formula, symmetry, case, method, remark, result
gaseous BH2(OEt), -, name: ethoxyborane, binary-encounter-Bethe (BEB) theory on G0W0 levels//ωB97X-D3(BJ), not checked against measurements, E(σ_max) for electron-impact ionization 78 eV
amorphous In-Ga-Zn oxide (In:Ga:Zn = 1:2:1), -, "Zn atom (neighbours O at 1.85, 1.86 and 1.89 Å; nearest metal Ga at 2.99 Å; 2.54 Å from the defect) at an O vacancy (charge +2; the missing O was bonded to 2 In, 1 Ga and 1 Zn; nearest metals In at 2.3 Å, In at 2.5 Å, Ga at 2.5 Å, Zn at 2.5 Å and In at 3.3 Å)", r2SCAN ΔSCF, "not checked against measurements; a learned potential made the glass; without the cell's charged background, about 0.2 eV higher per unit of positive charge", Zn 2p core-level binding energy shift relative to the Zn average in the defect-free film 0.83 eV
zinc-blende gallium monoarsenide, -, "pair made of a gallium-on-arsenic antisite defect and substitutional zinc on the gallium site, charge 0, spin 1/2, about Cs symmetry, nucleus: Ga with 4 As at 2.45 to 2.46 Å, 6.16 Å from the atom with the most spin, mean of 2 alike", PBEsol on HSE06 geometries, probably depends on the cell's size, N↑ − N↓ in the atom's Voronoi cell 0.015 electrons
β-Si3N4(0001) with 6.0 Si-H and 6.0 NH per nm², -, "surface N atom (bonded to 2 H and 2 Si; donating an H bond to Br; 0.1 Å below the adsorbate-free surface's top heavy atom) beside reacted HBr (split into Br (with no bond to the surface) and H (on N)), coverage 0.67 per nm²", PBEsol ΔSCF on r2SCAN+rVV10 geometries, "its lab check passed, but had no case like this; other products may be lower", BE(N 1s) relative to E_vac of the surface prior to adsorption (single-line experimental calibration) 404.05 eV; ΔEB(N 1s) relative to the substrate line 2.43 eV
CoSi2 (cobalt disilicide), Fm-3m, "disorder due to antisite defects, long-range order parameter 0.89, where 1 is ordered and 0 random, begun with parallel moments, atoms at rest, averaged over directions, two spin channels in parallel", PBEsol + Kubo-Greenwood, not checked against measurements; spin mixing could raise it, ρ_res 88.6 micro-ohm cm
amorphous InGaO_x (In/Ga = 1/2), -, "Ga atom (with a share of the trapped electrons; neighbours O at 1.86, 1.93 and 2.12 Å; nearest metal In at 2.74 Å; 1.73 Å from the defect) at an O vacancy holding one H (charge -1; as H on metal; the missing O was bonded to 1 In and 2 Ga; nearest metals Ga at 1.7 Å, Ga at 1.9 Å, In at 2.2 Å, In at 3.2 Å and Ga at 3.5 Å)", r2SCAN meta-GGA, "such values missed their lab check; a learned potential made the glass; the structure isn't a minimum in HSE06; metals trap two of the electrons, and in HSE06 such forms are almost never as stable as charge +1", ⁷¹Ga C_Q -35.2 MHz; EFG asymmetry parameter η 0.58
Pd2Al3, P-3m1, "freestanding NW (wire axis ∥ [10-10], D = 1.03 nm), 38 atoms per repeat, as Al22Pd16", RPBE on rescaled r2SCAN geometries, -, N(EF) 0.316 states/(eV atom)
bare hexagonal La2O3(0001), -, "surface O atom (bonded to 3 La, and to C of the adsorbate; 0.5 Å above the adsorbate-free surface's top heavy atom) beside intact adsorbed acetic acid, coverage 0.83 per nm²", r2SCAN+rVV10, "at best metastable, as a reacted form is lower", smallest bonded O–La distance 2.45 Å; maximum O–La bond length 2.63 Å; bond length between surface O and adsorbate C 1.42 Å